[PBEsol] LaIr2GeP [P4/nmm, No. 129]: atomic volume = 17.3 Å^3/atom
[BEEF-vdW] Ba2Ag4Sn3Ge [P-4m2, No. 115], neutral native germanium interstitial, 30-atom supercell, referenced to the pure elements (remark: doubtful: it includes the strain energy of another functional's geometry): energy of formation = 1.92 eV
[HSE06] MoWNi4Si6 [Pm, No. 6] (remark: doubtful: it includes the strain energy of another functional's geometry): formation energy = -0.47 eV/atom
[r2SCAN] PtNb2Te6 [C2/m, No. 12]: computed bandgap = 0.00 eV
[HISS] Pd6CuIn5 [C2/m, No. 12], neutral indium-site vacancy (site 2 of 3), supercell of 24 atoms: mean density of states in a window of roughly ±0.4 eV centred on EF = 0.273 states/eV per atom
[AM05] Ti3Cu4Si2 [P-62m, No. 189]: mean density of states in a window of roughly ±0.2 eV centred on EF = 0.467 states/eV per atom
[HSE06] CaIn6Sn [P4/mmm, No. 123], neutral indium-site vacancy (site 2 of 2), 32-atom supercell, referenced to the pure elements (remark: doubtful: it includes the strain energy of another functional's geometry): energy of formation = 0.60 eV
[HSE06] CsVS3 [P-1, No. 2]: largest atomic spin magnetic moment = 1.044 μ_B
[MACE-MPA-0 (machine-learned potential)] Ag2Cu4As2Se3S5 [Cm, No. 8]: formation energy = -0.15 eV/atom
[r2SCAN] Mg4Zr4PdAu3In4 [P-43m, No. 215]: formation energy = -0.42 eV/atom
[PBEsol] SrTaIr [P4/nmm, No. 129]: mean density of states in a window of roughly ±0.4 eV centred on EF = 0.764 states/eV per atom
[r2SCAN+D3(BJ)-ATM] La3GaO [C2/m], neutral O vacancy, 30-atom cell, from the pure elements (remark: doubtful: it includes the strain energy of another functional's geometry): energy of formation = 6.39 eV